First-principles data

Crystal; Space group; Case; Method; Remark; Result
amorphous Ga-Zn oxide (Ga:Zn = 1:1); -; "O atom (bonded to 2 Ga and 2 Zn; to 1 Ga and 2 Zn without the defect; 3.35 Å from the defect) at interstitial H (charge +1; as a hydroxyl; nearest metals Ga at 2.4 Å, Zn at 2.4 Å, Ga at 2.7 Å, Ga at 2.7 Å and Zn at 2.9 Å)"; HSE06 on r²SCAN geometries; "such values missed their lab check; a learned potential made the glass; includes a lasting rearrangement of the glass"; quadrupole coupling C_Q of ¹⁷O -3.51 MHz
W; Im-3m; O-O pair (interstitial O), 108-site supercell; PBEsol on rescaled r²SCAN geometries; "not checked against measurements; the interaction reaches far, so further shells and periodic images may matter"; binding energy (of the most stable configuration found, positive if they attract) 1.252 eV
hydroxylated wurtzite ZnO(0001), OH_br density = 5.6 nm⁻² (br = bridging); -; "reaction O-InMe(dmp)* + H2O → O-In(OH)(dmp)* + CH4 (co-reactant's ligand exchange; following O-H* + InMe2(dmp) → O-InMe(dmp)* + CH4; the grafted In is bonded to one O and one OH of the surface; dmp = 3-dimethylaminopropyl), slab model with a 1.08 nm² lateral cell"; r²SCAN+rVV10; "the polar slab has an unscreened field; the reference surface relaxed to a lower form"; zero-point correction to the adsorption energy before reaction 0.12 eV
reaction Si2H6* → 2 SiH3* on Si-terminated Mo3Si(110) precovered with 5.9 I per nm²; -; slab area 1.35 × 10⁻¹⁴ cm² per cell; rev-vdW-DF2; "not checked against measurements; it may split as it lands; an adsorbed state may be short-lived"; reaction energy (each species adsorbed separately) 0.68 eV
Ta at the Σ19 (331)[1-10] symmetric tilt grain boundary in fcc Cu; -; one solute atom per 1.11 nm²; RPBE; the same calculation in r2SCAN missed its lab check; segregation energy from a substitutional site in bulk Cu (negative if bound) (most stable site) -0.41 eV
Al-doped rocksalt ZnO with Al on 8.33% of cation sites and charge-compensating cation vacancies on 4.17%; -; stress-free, Zn42Al4O48 SQS supercell, one configuration; r2SCAN meta-GGA; -; lattice constant a 4.242 Å
In3AlAs4; P-43m, no. 215; interstitial Li, ordered compound, μi set to the pure elements; rev-vdW-DF2 with HSE06 band edges; "a lower state may be missing; not checked against measurements"; "formation energy with Fermi level in mid gap -0.90 eV; most stable charge with Fermi level in mid gap 1 e"
monoclinic hafnium oxide; P2_1/c, no. 14; Sn substitutional on Hf adjacent to a Sn substitutional on Hf, most stable geometry for each charge state; DD-r²SCAN; "the supercell may bias an open shell's anisotropy; not checked against measurements"; "slope of the formation energy with tensile biaxial strain in the (001) plane (charge +1, Fermi level at the valence band top) 54 meV/%; slope of the formation energy with tensile strain under uniaxial stress along [100] (charge +1, Fermi level at the valence band top) 10 meV/%"
unsupported 6-cation-layer (001) slab cleaved from ferroelectric o-ZrO2 (Pca21); -; polar c axis, 1 × 2 in-plane cell, 2 OH⁻/H⁺ pairs (OH⁻ added to the positive face, H⁺ to the negative face), Hf_Zr doping at 1 per 53 Å² cell, dopants in the middle layers; one-shot HSE06 on r²SCAN+rVV10 orbitals and geometries; not checked against measurements; solution energy (taking up monoclinic HfO2 and giving off monoclinic ZrO2) 0.008 eV per Hf
amorphous ternary oxide containing indium and gallium in a mole ratio of 2 to 1; -; "O atom (bonded to 3 In and 1 Ga; 3.41 Å from the defect) at interstitial H (charge +1; as a hydroxyl; nearest metals Ga at 2.3 Å, In at 2.4 Å, Ga at 2.6 Å, In at 3.0 Å and In at 3.4 Å)"; r2SCAN meta-GGA; "not checked against measurements; a learned potential made the glass; without the cell's charged background, about 0.2 eV higher per unit of positive charge; with the core hole its sign may differ"; "initial-state O 1s binding-energy shift (relative to its element's mean in the defect-free film) 0.18 eV; initial-state O 1s binding-energy shift (relative to the same atom without the defect) 0.00 eV"
pyridine adsorbed on Ge(110), with one H on each top Ge atom; -; adsorbed as the whole molecule, 0.74 per square nanometre; RPBE-D3//r²SCAN+rVV10; not checked against measurements; adsorption energy (negative if bound) -0.35 eV
cadmium telluride; -; interstitial Ti, optimal growth conditions for doping, Ti at -0.69 eV on a chemical-potential scale where the pure element is 0; r²SCAN+rVV10 with HSE06 band edges; "a lower state may be missing; an unsure finite-size correction; not checked against measurements"; formation energy with Fermi level at valence band top (charge +3) -0.30 eV
reaction HBr* → Br* + H* on Si/Ti-terminated C54-TiSi2(131) (axes a < b < c); -; -; harmonic transition-state theory on RPBE//rev-vdW-DF2; "probably too high; no saddle, as the path falls straight to the products"; "log10 of the backward rate constant in s⁻¹ (300 °C, per site at unit coverages) 0.0; log10 of the reaction probability per collision from the gas (300 °C) -0.1"
interstitial oxygen in amorphous indium gallium zinc oxide (In:Ga:Zn = 2:1:2); -; at a site where it rests at charge 0 as a peroxide ion, with O bonded to Ga at 1.93 Å, In at 2.32 Å, In at 2.50 Å, and O bonded to Ga at 1.99 Å, Zn at 2.05 Å; HISS; "a learned potential made the glass; not checked against measurements, and a related check on crystals missed; a single hole may be bound too weakly; one site in one model; includes a lasting rearrangement of the glass"; effective correlation energy U -1.24 eV
gas-phase dissociation SeH(hmds) → Se(hmds) + H; -; hmds: bis(trimethylsilyl)amido; B2GP-PLYP-D3(BJ)//ωB97X-D3(BJ); not checked against measurements; bond dissociation energy at 0 K 2.71 eV
alpha-alumina; -; vacancy on the Al sublattice adjacent to a Hf substitutional on Al, charge -1, spin 1/2, about C1 symmetry, nucleus: Al with 6 O at 1.88 to 1.94 Å, part of the defect, 3.66 Å from the atom with the most spin; PBEsol on HSE06 geometries; -; "quadrupole coupling eQVzz/h of ²⁷Al 3.95 MHz; net spin on the atom (in its Voronoi cell) 0.000 electrons"